Simulation summary

We ran r2SCAN+rVV10 on the reaction Hf(NEtMe)4 → C12H31HfN4* + H* (by C-H scission; Hf(NEtMe)4 = tetrakis(ethylmethylamido)hafnium) at a full inhibitor layer of aniline (bound by aniline → C6H6N* + ½ H2; 1.9 per nm²), less one molecule per cell, on clean ruthenium (0001) surface (1.57 nm² cell) and found that its Bader charge of the reacting Ru atom at the transition state is 0.04 e, its Bader charge of the reacting C atom at the transition state is 0.26 e and its Bader charge of the reacting H atom at the transition state is -0.03 e.